| formula | space group | system | functional | result |
|---|---|---|---|---|
| orthorhombic La2PdSe3 | Pnma, no. 62 | - | AMSET without the carriers' screening of phonons (r2SCAN's bands fitted to HSE06's, with spin-orbit coupling) | electron mobility at 600 K (AMSET) 8 cm²/Vs; peak n-type thermoelectric power factor S²σ at 600 K from AMSET 6.4 μW/(cm K²); n-type Seebeck coefficient S (10¹⁹ cm⁻³, 600 K, AMSET) -408 μV/K; zT_max (n-type, 600 K, assumed κ_lat) 0.30; AMSET electron mobility along the second-best axis at 600 K 7 cm²/Vs; polar optical phonon scattering rate of electrons in the pure crystal at 600 K 247.0 per ps |
| chalcopyrite AgInS2 | I-42d | - | AMSET without the carriers' screening of phonons (r2SCAN's bands fitted to HSE06's, with spin-orbit coupling) | electron mobility at 600 K (AMSET) 120 cm²/Vs; peak n-type thermoelectric power factor S²σ at 600 K from AMSET 4.5 μW/(cm K²); n-type Seebeck coefficient S (10¹⁹ cm⁻³, 600 K, AMSET) -175 μV/K; zT_max (n-type, 600 K, assumed κ_lat) 0.22; AMSET electron mobility along the second-best axis at 600 K 115 cm²/Vs; polar optical phonon scattering rate of electrons in the pure crystal at 600 K 69.4 per ps |
| HgZn3Te4 | I-42m | temperature: 600, bands: hse06, carriers: electrons, doping: 19 | AMSET without the carriers' screening of phonons (r2SCAN's bands fitted to HSE06's, with spin-orbit coupling) | electron mobility at 600 K (AMSET) 261 cm²/Vs; AMSET electron mobility along the second-best axis at 600 K 267 cm²/Vs; Fröhlich scattering fraction for electrons in the impurity-free crystal at 600 K 95 %; polar optical phonon scattering rate of electrons in the pure crystal at 600 K 54.5 per ps; electron mobility at n = 10¹⁹ cm⁻³ and 600 K (AMSET) 180 cm²/Vs; electrical conductivity σ calculated with AMSET for 10¹⁹ cm⁻³ electron doping at 600 K 288 S/cm |
| monoclinic CdCu2S2Se2Si | C2, no. 5 | - | AMSET without the carriers' screening of phonons (r2SCAN's bands fitted to HSE06's, with spin-orbit coupling) | electron mobility at 600 K (AMSET) 114 cm²/Vs; peak n-type thermoelectric power factor S²σ at 600 K from AMSET 5.3 μW/(cm K²); n-type Seebeck coefficient S (10¹⁹ cm⁻³, 600 K, AMSET) -189 μV/K; zT_max (n-type, 600 K, assumed κ_lat) 0.26; AMSET electron mobility along the second-best axis at 600 K 118 cm²/Vs; polar optical phonon scattering rate of electrons in the pure crystal at 600 K 70.4 per ps |
| chalcopyrite CuAlS2 | I-42d | - | AMSET without the carriers' screening of phonons (r2SCAN's bands fitted to HSE06's, with spin-orbit coupling) | electron mobility at 600 K (AMSET) 64 cm²/Vs; peak n-type thermoelectric power factor S²σ at 600 K from AMSET 23.2 μW/(cm K²); n-type Seebeck coefficient S (10¹⁹ cm⁻³, 600 K, AMSET) -358 μV/K; zT_max (n-type, 600 K, assumed κ_lat) 0.71; AMSET electron mobility along the second-best axis at 600 K 70 cm²/Vs; polar optical phonon scattering rate of electrons in the pure crystal at 600 K 61.9 per ps |
| monoclinic P3Sr | C2/m, no. 12 | - | AMSET without the carriers' screening of phonons (r2SCAN's bands fitted to HSE06's, with spin-orbit coupling) | electron mobility at 600 K (AMSET) 35 cm²/Vs; peak n-type thermoelectric power factor S²σ at 600 K from AMSET 14.8 μW/(cm K²); n-type Seebeck coefficient S (10¹⁹ cm⁻³, 600 K, AMSET) -351 μV/K; zT_max (n-type, 600 K, assumed κ_lat) 0.56; AMSET electron mobility along the second-best axis at 600 K 21 cm²/Vs; polar optical phonon scattering rate of electrons in the pure crystal at 600 K 108.6 per ps |
| K2Sb4S7 | C2/c | - | AMSET without the carriers' screening of phonons (r2SCAN's bands fitted to HSE06's, with spin-orbit coupling) | electron mobility at 600 K (AMSET) 6 cm²/Vs; peak n-type thermoelectric power factor S²σ at 600 K from AMSET 5.1 μW/(cm K²); n-type Seebeck coefficient S (10¹⁹ cm⁻³, 600 K, AMSET) -425 μV/K; zT_max (n-type, 600 K, assumed κ_lat) 0.27; AMSET electron mobility along the second-best axis at 600 K 5 cm²/Vs; polar optical phonon scattering rate of electrons in the pure crystal at 600 K 368.3 per ps |
| CuBS2 | I-42d | - | AMSET without the carriers' screening of phonons (r2SCAN's bands fitted to HSE06's, with spin-orbit coupling) | electron mobility at 600 K (AMSET) 153 cm²/Vs; peak n-type thermoelectric power factor S²σ at 600 K from AMSET 26.9 μW/(cm K²); n-type Seebeck coefficient S (10¹⁹ cm⁻³, 600 K, AMSET) -289 μV/K; zT_max (n-type, 600 K, assumed κ_lat) 0.57; AMSET electron mobility along the second-best axis at 600 K 175 cm²/Vs; polar optical phonon scattering rate of electrons in the pure crystal at 600 K 24.2 per ps |